rev-vdW-DF2 predicts that adsorbed NH2NH on Ir(111) with preadsorbed PF3 at 2.9 per nm² (1.03 nm² cell) has a Bader charge on the adsorbate (net) of -0.08 e, a work function shift upon adsorption of -0.71 eV and a wavenumber of the stiffest harmonic adsorbate mode of 3363 cm^-1.

rev-vdW-DF2 predicts that Rh(cyclo[CH2CHCHCHCHCH])(EtCp) adsorbed on Rh(100) (remark: an adsorbate's ring lies on the surface, and has nearly left its metal; some starts fell apart, so it may be short-lived) has a Bader charge on the adsorbate (net) of -0.43 e, an adsorbate-induced work function change, one adsorbate per 1.82 nm² of -1.04 eV and a wavenumber of the stiffest harmonic adsorbate mode of 3107 cm^-1.

rev-vdW-DF2 predicts that adsorbed OH on Mo(110) with preadsorbed CO at 10.7 per nm² (1.12 nm² cell) has a Bader charge on the adsorbate (net) of -0.56 e, a work function shift upon adsorption of -0.13 eV and a wavenumber of the stiffest harmonic adsorbate mode of 3509 cm^-1.